Computed values

We ran PBE+U on Mn7Ca2F18 (space group P-1) and found that its net magnetic moment is 0.2 μB per atom.
We ran DFT (PBEsol) on a sheet of Ge4S2SeTe (remark: doubtful) and found that its ionization potential is 4.3 eV.
We ran PET-OMat-S (machine-learned potential) on TiHfSr2O6 (space group P4/mmm) (at 10 GPa) and found that its volume is 13 Å³ per atom.
We ran DFT (PBE) on Ga10CoY3 (space group Pmmm) and found that its formation energy is -0.5 eV per atom.
We ran PET-MAD-S 1.6 (machine-learned potential) on AlCuNb2 (space group Pmmm) and found that its lowest optical phonon at the zone centre (negative if imaginary) is 70.22 cm⁻¹.
When Zr2BiKO6 (space group C2/m) ((010) biaxial strain, ε = +0.75%) is calculated with DFT (PBE), the longest distance from O to its first shell of neighbours is 2.108 Å and the strain normal to the (010) plane is -0.525 %.
We ran revPBE on NbVO4 (space group P-4m2) (at 6 GPa) and found that its largest spin moment on one atom is 1.680 μB.
When NiPtFe2 (space group I4/mmm) is calculated with EAM (force field) (remark: without LO-TO splitting), the highest zone-center phonon frequency is 269 cm⁻¹.
When MoWN2 (space group P-3m1) is calculated with AM05, the volume is 10 Å³ per atom.
When eldfellite (FeNaS2O8) is calculated with DFT (PBEsol), the largest spin moment on one atom is 4.028 μB.
We ran DFT (PBEsol) on Pd2AuAg (space group Pmm2) and found that its density is 13.75 g/cm³, its mean distance to the nearest neighbour is 2.786 Å, its lattice constant a is 2.787 Å, its lattice constant b is 4.637 Å, its lattice constant c is 4.837 Å and its mean distance from the Pd site to its 12 nearest neighbours is 2.806 Å.
We ran HSE06@PBE on Al2SeS (space group P-6m2) and found that its calculated band gap is 2.0 eV.
When GeTi3O8 (space group P-4m2) is calculated with DFT (PBE), the density is 4.114 g/cm³, the mean distance to the nearest neighbour is 1.930 Å, the lattice constant a is 3.767 Å, the lattice constant c is 9.788 Å and the mean distance from the Ge site to its 6 nearest neighbours is 1.923 Å.
We ran r2SCAN meta-GGA on Mo2WN3 (space group P63/mmc) and found that its density of states within about 0.4 eV of the Fermi level is 0.440 states/eV per atom.
We ran DFT (PBE) on GaInAs2N4 (space group P3m1) and found that its bulk modulus is 109 GPa.
When VMo3S8 (space group P-6m2) (-4.5% biaxial (0001) strain at constant perpendicular cell length) is calculated with PBE+D3(BJ), the density of states within about 0.4 eV of the Fermi level is 0.217 states/eV per atom, the spin polarisation near the Fermi level is -4.15 %, the largest spin moment on one atom is 0.234 μB, the energy relative to the unstrained cell is 65.08 meV/atom and the mean in-plane stress, positive in tension is -14.64 GPa.
We ran HSEsol on a nanosheet of Ga4Se3S (strained -0.5% along both in-plane axes) and found that its calculated smallest direct gap is 3.206 eV.
We ran r²SCAN0+D4 on Li2N2S3O3 (space group C2) (+2% uniaxial strain along [100]) and found that its calculated smallest direct gap is 2.777 eV.
When Sn2LaKO6 (space group P4/mmm) (-1% [001] uniaxial strain) is calculated with PBE+D3(BJ), the calculated band gap is 1.6 eV.
We ran DFT (PBE) on Ge2SiN4 (space group Cc) and found that its lattice constant a is 6.807 Å, its lattice constant b is 9.556 Å, its lattice constant c is 5.853 Å, its density is 4.912 g/cm³, its mean distance to the nearest neighbour is 1.799 Å and its β of the conventional cell is 125.4 °.
We ran r2SCAN meta-GGA on TaWCSi (space group R3m) and found that its volume is 14 Å³ per atom.
When Sn4Pb2Se3Te3 (space group P2/m) ((001) biaxial strain, ε = -1.2%) is calculated with DFT-LDA, the volume is 28 Å³ per atom.
When AlIn2ScN4 (space group Cm) is calculated with DFT (PBE), the calculated band gap is 1.3 eV.
When La4Ni3O10 (space group I4/mmm) (-0.8% biaxial strain in the (001) plane) is calculated with DFT (PBEsol) (remark: doubtful), the net magnetic moment is 0.0 μB per atom.
We ran DFT (PBEsol) on cassiterite (SnO2) ((110) biaxial strain, ε = +1.2%) and found that its energy relative to the unstrained cell is 5.194 meV/atom and its mean in-plane stress, positive in tension is 5.832 GPa.
We ran PET-OMat-S (machine-learned potential) on PtNi3Si4 (space group Pm) and found that its volume is 13 Å³ per atom.
When ZnMg2O3 (space group P3m1) ((0001) biaxial strain, ε = +1.6%) is calculated with DFT-LDA, the calculated band gap is 1.9 eV.
We ran MACE-MPA-0 (machine-learned potential) on Sn3Na (space group Pm-3m) and found that its formation energy is -0.1 eV per atom.
We ran DFT-LDA on ZrHfSiGeO8 (space group I-4m2) and found that its lattice constant a is 6.590 Å, its lattice constant c is 6.075 Å, its density is 6.274 g/cm³ and its mean distance to the nearest neighbour is 1.751 Å.
We ran DFT (PBE) on AlSc2YN4 (space group R3m) and found that its density is 4.711 g/cm³, its mean distance to the nearest neighbour is 2.235 Å, its lattice constant a is 3.204 Å, its lattice constant c is 31.13 Å and its mean distance from the Al site to its 6 nearest neighbours is 2.166 Å.
We ran DFT (PBEsol) on PbIn2P2 (space group Cmcm) (+1.6% [100] uniaxial strain) and found that its volume is 25 Å³ per atom.
We ran DFT (PBE) on Rb3CsH4 (space group Pm-3m) and found that its volume is 29 Å³ per atom.